Simulation summary

| compound | symmetry | method | bandwidth of hyperbolic dispersion [eV] | interband ε2 averaged over 800–2500 nm |
|---|---|---|---|---|
| Mg3Zn2Ga | P4/mmm | r2SCAN meta-GGA | 0.00 | 51 |
| ScAu3Zn2 | P-3m1 | r2SCAN meta-GGA | 0.00 | 54 |
| Cr2PdC | R3m | r2SCAN meta-GGA | 0.00 | 43 |
| SrCaNi4Ge2 | P-6m2 | r2SCAN meta-GGA | 0.73 | 8.4 |